Calculated properties

| compound | case | functional | remark | calculated E_gap (counting any defect levels) [eV] |
|---|---|---|---|---|
| cubic zinc-blende Al0.75Sc0.25N with 8.33% of the cations substituted by In | zero stress, one Al32Sc12In4N48 special quasirandom structure (SQS) | HSE06 on r²SCAN+rVV10 geometries | this method missed its lab check | 4.08 |
| Zn-Sn co-doped wurtzite GaN with 8.33% Zn and 8.33% Sn on the cation sites | zero stress, one Ga40Zn4Sn4N48 special quasirandom structure (SQS) | GGA-PBEsol | the same calculation in HSE06 missed its lab check | 1.00 |